wurtzite GaN (P63mc), Mn on Ga's site next to Sn on Ga's site, charge 0, spin 5/2, about C1 symmetry, nucleus: Ga with 4 N at 1.90 to 1.96 Å, 3.17 Å from the atom with the most spin, mean of 2 alike by DD-PBE0 on HSE06 geometries => nuclear quadrupole coupling constant (NQCC) of gallium-69 -11.1 MHz, spin density integrated over the atom's Voronoi cell 0.009 electrons
β-Ga$_2$O$_3$, magnesium–beryllium defect pair (Mg$_{Ga}$–Be$_{Ga}$), charge -1, spin 1/2, on the Ga site with 4 O at a mean 1.84 Å and the Ga site with 6 O at a mean 2.00 Å, about C1 symmetry, nucleus: Ga with 4 O at 1.83 to 1.86 Å, 3.53 Å from the atom with the most spin by HSE => nuclear quadrupole coupling constant (NQCC) of gallium-69 -18.3 MHz, EFG asymmetry parameter η 0.58, spin density integrated over the atom's Voronoi cell -0.001 electrons, spin-up minus spin-down s occupation in the atom's PAW sphere -0.001 electrons, p-orbital spin population in the atom's PAW sphere -0.001 electrons, d-projected spin magnetization within the atom's PAW sphere 0.001 electrons